DFT results

With r²SCAN-D4/SMD//B3LYP-D4 with no outer waters, we obtain for the aqueous conversion of [TiF(H2O)5]²⁺ (octahedral, doublet) to [TiF(H2O)6]²⁺ (pentagonal bipyramidal, doublet) (water gained or lost referenced to the liquid) (remark: not checked against measurements) a standard Gibbs energy change at 25 °C of 25.8 kJ/mol.
With scalar-relativistic PBE0, we obtain for a pair of neutral B and Mg atoms in vacuum (lowest potential curve found, separated-atom asymptote set to zero) (remark: not checked against measurements) an interaction energy (0.07 Å apart) of 7904.3 eV, an interaction energy (0.1 Å apart) of 4723.3 eV, an interaction energy (0.125 Å apart) of 3321.4 eV, an interaction energy (0.15 Å apart) of 2444.9 eV, an interaction energy (0.2 Å apart) of 1467.6 eV and an interaction energy (0.25 Å apart) of 980.0 eV.
Calculations on wurtzite GaN with Sc on 50% of the cation sites ((0001) film at +3% biaxial strain, one quasi-random Ga24Sc24N48 cell, lowest unconstrained path found for polarization reversal in 48 formula units) with r²SCAN+rVV10 (remark: not checked against measurements) yield a switching barrier of 32.1 meV per formula unit.
With LAK on r²SCAN geometries, we obtain for a Ga atom (bonded to 4 O; 3.94 Å from the defect) at an O vacancy (charge +2; the missing O was bonded to 1 Ga and 3 Zn; nearest metals Zn at 1.9 Å, Zn at 2.4 Å, Ga at 2.8 Å, Zn at 3.0 Å and Zn at 3.1 Å) in amorphous 1:3:6 indium-gallium-zinc oxide (remark: such values missed their lab check; a learned potential made the glass) a quadrupole coupling C_Q of ⁷¹Ga of 14.6 MHz.
Calculations on the reaction IrCp(CO)2* → Ir(cyclo[CCHCHCHCH])(CO)2* + H* on Ir(111) with optB88-vdW//rev-vdW-DF2 (remark: the same calculation in rev-vdW-DF2 missed its lab check) yield an activation barrier from the adsorbed reactant of 0.80 eV and an energy of the transition state relative to the gas-phase reactant of -2.65 eV.
With PBEsol ΔSCF on r²SCAN+rVV10 geometries, we obtain for a surface Zn atom (bonded to 3 O; 1.0 Å below the adsorbate-free surface's top heavy atom) beside the adsorbed product of the step Hf(NEtMe)4 → Hf(NEtMe)3* + NEtMe* on pristine wurtzite ZnO(10-10) (areal coverage of 0.75 per square nanometer) (remark: its lab check passed, but had no case like this; its calibration, in a metal, may not carry over; the product may have lower forms) a core-level Zn 2p3/2 binding energy (from the vacuum level of the adsorbate-free surface, calibrated to one measured line) of 1026.66 eV.
With r²SCAN+rVV10, we obtain for MeCHO adsorbed on amorphous SiO2 with 4.1 OH per nm² (adsorbed as the whole molecule, 0.69 per square nanometre) (remark: one small patch, and a learned potential made the glass; the surface is metastable, as it has a lower form; at best metastable, as a reacted form is lower in r2SCAN+rVV10) a net Bader charge on the adsorbate of 0.06 e and a vacuum level shift on adsorption of 0.17 eV.
With HSE06, we obtain for antisite gallium on the arsenic sublattice (Ga_As) in zinc blende GaAs (charge -1, spin 1/2, about C3v symmetry, nucleus: As with 4 Ga at 2.45 to 2.46 Å, 8.09 Å from the atom with the most spin, mean of 3 alike) (remark: the isotropic part lacks core polarization; in a test radical the isotropic part was over 25% off the all-electron value) an isotropic ⁷⁵As hyperfine coupling a of 13.3 MHz and an axial ⁷⁵As hyperfine coupling b (A∥ = a + 2b) of 5.76 MHz.
With ωB97X-D3(BJ), we obtain for gaseous GaF2⁻ (singlet, anion of: gallium difluoride) a zero-point energy of 0.073 eV.
With ωB97X-D3(BJ), we obtain for gaseous RhH(CH2CHCH2)(OH)(CO) a dipole moment of 3.86 D.
Calculations on the transition state of the gas-phase silylation Pt(acac)2 + SiH4 → Pt(SiH3)(acac) + Hacac (singlet path, step 2 of 2; Hacac: acetylacetone (enol), acac: acetylacetonate) with ωB97X-D3(BJ) yield a Pt-O distance (bond that the reaction breaks) of 1.98 Å, a Pt-O Mayer bond order (bond that the reaction breaks) of 0.69, a H-Si distance (bond that the reaction breaks) of 1.95 Å, a H-Si Mayer bond order (bond that the reaction breaks) of 0.24, a Pt-Si distance (bond that the reaction forms) of 2.31 Å and a Pt-Si Mayer bond order (bond that the reaction forms) of 0.95.
With binary-encounter-Bethe (BEB) theory on Hartree-Fock orbitals with an ωB97M-V threshold, we obtain for gaseous POBr3 (name: tribromooxophosphorus) (remark: not checked against measurements) a total electron-impact ionization cross section at 12 eV of 0.129 Å², a total electron-impact ionization cross section at 15 eV of 1.79 Å², a total electron-impact ionization cross section at 20 eV of 5.20 Å², a total electron-impact ionization cross section at 30 eV of 9.84 Å², a total electron-impact ionization cross section at 50 eV of 13.6 Å² and a total electron-impact ionization cross section at 70 eV of 14.3 Å².